First-principles data

WMo7 [No. 10] (+1.2% shear strain between [001] and [010]) was studied in DFT-PBEsol, where its density of states within about 0.2 eV of the Fermi level equals 0.631 states/eV per atom, its energy relative to the unstrained cell equals 0.756 meV/atom and its shear stress equals 1.388 GPa.